r2SCAN+U run on MgMnV5O12 [P1, no. 1] finished: mean atomic volume = 12.3 Å^3/atom
r2SCAN run on Co2Ni6Pt [C2/m, no. 12] finished: mean atomic volume = 11.2 Å^3/atom
r2SCAN run on RbKSb2O4 [C2, no. 5] finished: mean atomic volume = 20.1 Å^3/atom
r2SCAN run on CaFeCoC2 [I-4m2, no. 119] finished: mean atomic volume = 11.5 Å^3/atom